First-principles data

Within ωB97M-V//ωB97X-D3(BJ), the appearance of Fe⁺ from gas-phase FeBr under electron impact (co-products: Br + 2 e⁻) (remark: not checked against measurements; includes a large, rough spin-orbit shift; a ground state's spin is unsure) is found to have an Eth (thermochemical, 0 K) of 10.72 eV.